extra H atom at an interstitial site near the amorphous Al₂O₃/amorphous SiO₂ interface, d = 3.6 Å from interface 2 into a-SiO₂, bonding: 1 O (q = +1), 1 Si (q = -1) by r2SCAN (remark: one site in one model; a metastable level in HSE06; a lower state of another sort isn't counted; the same calculation in HSE06 missed its lab check) → transition level above valence band of amorphous Al2O3 (+1/0) 4.01 eV, transition level above valence band of amorphous Al2O3 (0/-1) 2.35 eV